Calculated properties

UCeNa2Cl8 (#10) | r²SCAN+U | modulus of the Ce atomic spin moment with SO coupling: 0.98 Bohr magnetons | modulus of the U atomic spin moment with SO coupling: 2.58 Bohr magnetons | spin contribution to the total magnetic moment with SOC: 3.89 μB per formula unit
Bi2Gd2O7 (#227) | r2SCAN | modulus of the Gd atomic spin moment with SO coupling: 6.85 Bohr magnetons | spin contribution to the total magnetic moment with SOC: 12.84 μB per formula unit